[r2SCAN+rVV10] La4ZrP5 (space group I4, tetragonal): stiffness matrix element C16 = -22.2 GPa
[r2SCAN+rVV10] Tl2(C2H2O4)(C2O4) (space group P2_1/c, monoclinic): stiffness matrix element C11 = 91.1 GPa, stiffness matrix element C12 = 19.3 GPa, stiffness matrix element C13 = 14.7 GPa, stiffness matrix element C22 = 44.5 GPa, stiffness matrix element C23 = 15.4 GPa, stiffness matrix element C33 = 43.2 GPa
[DFT (r2SCAN)] Pd6CuSb (space group P4/mmm): unscreened Drude plasma frequency ħω_p = 4.04 eV, unscreened plasma energy (minimum over polarisation directions) = 3.69 eV, localised surface plasmon Q factor (−ε_1/ε_2) for 633 nm light = 0.32, fraction of incident sunlight absorbed by an opaque specimen = 35 %, luminous transmittance T_lum for a 10 nm thin film = 21 %, width of the hyperbolic region = 0.00 eV
[r2SCAN+rVV10] LaMgBi2 (space group P4/nmm, tetragonal): (ρλ)_max (worst transport axis) = 45.8 ×10⁻¹⁶ Ω m², charge-current spin polarization P_j = 4 %
[DFT (r2SCAN)] Sc3RhGa3 (space group C2/m, monoclinic): zz component of the Rh electric-field-gradient tensor in its principal axis system = -7.07 ×10²¹ V/m², asymmetry parameter of the electric field gradient at Rh = 0.08
[DFT (r2SCAN)] VTe4O12 (space group P1, triclinic): zz component of the V electric-field-gradient tensor in its principal axis system = 4.48 ×10²¹ V/m², asymmetry parameter of the electric field gradient at V = 0.95, absolute value of eQV_zz/h at the vanadium nucleus = 5.64 MHz, highest V NQR frequency = 1.09 MHz
[DFT (r2SCAN)] HfZrIr (space group Pnma, orthorhombic): (ρλ)_max (worst transport axis) = 23.5 ×10⁻¹⁶ Ω m²
[DFT (r2SCAN)] Sc4AsSe3 (space group Cmmm): 3d orbital population per Sc atom (occupied states) = 1.9, mean energy of the filled scandium 3d states measured from the Fermi level = -3.28 eV, 4s orbital population per As atom (occupied states) = 1.5, mean energy of the filled arsenic 4s states measured from the Fermi level = -11.93 eV, 4p orbital population per As atom (occupied states) = 4.1, mean energy of the filled arsenic 4p states measured from the Fermi level = -3.72 eV
[r2SCAN+rVV10] C16H8Br4I3S12 (space group P-1, triclinic): real part of the dielectric function at 633 nm = 5.9, imaginary part of the dielectric function at 633 nm = 0.28
[r2SCAN+rVV10] Rb3Tl2US6 (space group C2/m, monoclinic): charge-current spin polarization P_j = -72 %
[r2SCAN+rVV10] Ba3MgUS6 (space group R-3c, rhombohedral): computed E_gap = 0.66 eV
[DFT (r2SCAN)] YAlSi (space group Cmcm, orthorhombic) (remark: metallic, and in good metals electrons carry most of the heat): Wiedemann–Franz estimate of κ_e at room temperature = 47 W m-1 K-1, Pugh's ratio B/G = 1.36, P-wave velocity V_P = 6.75 km s⁻¹, speed of sound (transverse waves) = 4.11 km s⁻¹, average speed of sound = 4.54 km s⁻¹, θ_Debye = 502 K, lower limit of lattice thermal conductivity = 1.1 W m-1 K-1